Q: What does PBEsol ΔSCF on r2SCAN+rVV10 geometries give for a surface Si atom (bonded to 3 N and Cl; 1.8 Å below the surface's top heavy atom; one of 9 alike) of β-Si3N4(0001) with 6.0 Cl and 6.0 NH per nm² (remark: its lab check passed, but had no case like this)?
A: The Si 2p3/2 BE (vs. E_vac, one-point calibration to experiment) is 107.14 eV and the Si 2p3/2 core-level shift with respect to the substrate line is 0.41 eV.

Q: What does r2SCAN ΔSCF on r2SCAN+rVV10 geometries give for a Si atom (in C8H21N2Si; bonded to H and 2 N, and to Si of the surface) of reacted SiH2(NHtBu)2 (split into C8H21N2Si (on Si and Ti) and H (on Si)) on bare, unpassivated (001) surface of the C54 polymorph of TiSi₂ (surface coverage 0.64 nm⁻²) (remark: its lab check passed, but had no case like this; the thin slab distorts; the surface is metastable, as it has a lower form; other products may be lower)?
A: The Fermi-referenced Si 2p3/2 XPS binding energy calibrated to a single measured peak is 101.20 eV, the Si 2p3/2 core-level shift with respect to the substrate line is 2.22 eV, the initial-state contribution to the substrate-referenced silicon 2p3/2 binding-energy shift is 1.44 eV and the final-state component of the Si 2p3/2 CLS (referenced to the substrate line) is 0.78 eV.

Task: estimate the RPBE ΔSCF on r2SCAN+rVV10 geometries result for a surface Si atom (bonded to 4 Ni and Si, and to Al of the adsorbate; 0.2 Å above the adsorbate-free surface's top heavy atom) beside intact adsorbed AlCl3 on bare NiSi(010), in the setting Pnma, whose b is the shortest axis (coverage 0.89 per nm²) (remark: its lab check passed, but had no case like this; the thin slab distorts; the surface is metastable, as it has a lower form).
Answer: Fermi-referenced Si 2p3/2 XPS binding energy calibrated to a single measured peak 99.01 eV and Si 2p3/2 core-level shift with respect to the substrate line -0.66 eV

Q: What does r2SCAN ΔSCF on r2SCAN+rVV10 geometries give for a surface Si atom (bonded to O and 2 C, and to F of the adsorbate; 1.3 Å below the adsorbate-free surface's top heavy atom) beside reacted MoF6 (split into CH3F5Mo (with CH3 from the slab, with no bond to the surface) and F (on Si)) on amorphous SiO2 with 2.1 OSiMe3 and 2.1 OH per nm² (surface coverage 0.69 nm⁻²) (remark: its lab check passed, but had no case like this; one small patch, and a learned potential made the glass; the surface is metastable, as it has a lower form; other products may be lower)?
A: The silicon 2p3/2 ionisation energy referred to the adsorbate-free surface's vacuum level after calibration against a single measured line is 107.11 eV, the Si 2p3/2 core-level shift with respect to the substrate line is -1.27 eV, the initial-state contribution to the substrate-referenced silicon 2p3/2 binding-energy shift is -1.22 eV and the final-state component of the Si 2p3/2 CLS (referenced to the substrate line) is -0.05 eV.

Task: estimate the PBEsol ΔSCF on r2SCAN+rVV10 geometries result for a surface Si atom (bonded to 3 Si, and to O of the adsorbate; 0.7 Å below the adsorbate-free surface's top heavy atom; one of 2 alike) beside reacted RuO4 (split into Ru (on Si), 2 × OH (with H from the slab, on Si) and 2 × O (on Si)) on Si(111), with one H on each top Si atom (coverage 0.87 per nm²) (remark: its lab check passed, but had no case like this; other products may be lower).
Answer: silicon 2p3/2 ionisation energy referred to the adsorbate-free surface's vacuum level after calibration against a single measured line 104.88 eV and Si 2p3/2 core-level shift with respect to the substrate line 0.75 eV

Q: What does r2SCAN ΔSCF on r2SCAN+rVV10 geometries give for a surface Si atom (bonded to 3 Co and 3 Si, and to C of the adsorbate; level with the adsorbate-free surface's top heavy atom; one of 2 alike) beside reacted AlEt3 (split into C2H5Al (on Co and Si) and 2 × C2H5 (on Si)) on adsorbate-free CoSi₂(111) cut to expose an intact Si-Co-Si sandwich layer (surface coverage 0.91 nm⁻²) (remark: its lab check passed, but had no case like this; other products may be lower)?
A: The Fermi-referenced Si 2p3/2 XPS binding energy calibrated to a single measured peak is 99.04 eV, the Si 2p3/2 core-level shift with respect to the substrate line is -0.35 eV, the initial-state contribution to the substrate-referenced silicon 2p3/2 binding-energy shift is -0.35 eV and the final-state component of the Si 2p3/2 CLS (referenced to the substrate line) is 0.00 eV.

Q: What does r2SCAN ΔSCF on r2SCAN+rVV10 geometries give for a Si atom (in C4H13N2Si; bonded to H and 2 N, and to O of the surface) of the adsorbed product of the step O-H* + SiH(NMe2)3 → O-SiH(NMe2)2* + HNMe2 on hydroxylated alpha-phase Al₂O₃ (0001) with 15.3 × 10¹⁴ bridging OH groups per cm² (surface coverage 0.73 nm⁻²) (remark: its lab check passed, but had no case like this; the product may have lower forms)?
A: The silicon 2p3/2 ionisation energy referred to the adsorbate-free surface's vacuum level after calibration against a single measured line is 105.76 eV.

Q: What does RPBE ΔSCF on r2SCAN+rVV10 geometries give for a Si atom (bonded to C and 3 Cl) of gaseous trichloro(methyl)silane (SiMeCl3) (isolated molecule)?
A: The Si 2p3/2 BE (vs. E_vac, one-point calibration to experiment) is 108.93 eV and the Si 2p3/2 XPS peak shift in binding energy, referenced to Si with 4 bonded H neighbours in SiH₄ vapour is 1.83 eV.